Simulation summary

At the DFT-HSE06 level, S on N's site with added H near the interface of SiO2 on the polar faces of GaN (3.9 Å into the GaN from interface 1, the Ga face, (0001), of GaN against SiO2) (remark: one site in one model; this method missed its lab check) shows an isotropic HFCC (69Ga) of the atom with the largest spin population, charge state +1 of 2977.1 MHz.
According to DFT-HSE06, an N vacancy near the interface of pseudomorphic Al0.5Ga0.5N on GaN(0001) (4.1 Å into the Al0.5Ga0.5N from interface 2, the N face, (000-1), of GaN against Al0.5Ga0.5N, at a site bonded to 2 Al + 2 Ga) (remark: one site in one model; this method missed its lab check) has an isotropic HFCC (69Ga) of the atom with the largest spin population, charge state +2 of 103.9 MHz.